Sc2S2Te (space group Immm) by M11-L → hole effective mass m$_h$* harmonically averaged over directions 0.369 m0
SrSnS$_2$ (space group R-3m) by TASK → hole effective mass m$_h$* harmonically averaged over directions 0.401 m0
Ba$_5$SrZrO$_8$ (space group Immm) by GGA-PBEsol → hole effective mass m$_h$* harmonically averaged over directions 0.933 m0, G$_{Hill}$ 43.75 GPa, E$_{Hill}$ 111.6 GPa, Γ-point frequency of the computational cell's topmost phonon branch 543.1 1/cm, ΔH$_{mix}$ relative to Sr$_6$ZrO$_8$ (Fm-3m) and Ba$_6$ZrO$_8$ (Fm-3m) 10.81 meV per atom, Poisson's ratio (Hill) 0.275
CaMgVI$_6$ (space group P312) by r2SCAN+D3(BJ) (remark: doubtful) → hole effective mass m$_h$* harmonically averaged over directions 2.761 m0